Computed values

Compound  Symmetry  System  Method  Result  experiment
ordered Hf0.25Zr0.25Ti0.5N  No. 47  -  PET-MAD-S 1.6 (machine-learned potential)  compression modulus 239 GPa  -
Co2RhNi3Zn6  No. 71  -  HSE06  theoretical band gap Eg 0.00 eV  -
MgCdZnSe3  No. 160  -  PBEsol  average electron effective mass 0.11 m0  -
CV2  No. 164  +3% [0001] uniaxial strain  LDA  theoretical band gap Eg 0.00 eV  unstrained VC0.5 (alloy, orthorhombic, Pbcn): band gap 0 eV (a metal, no gap)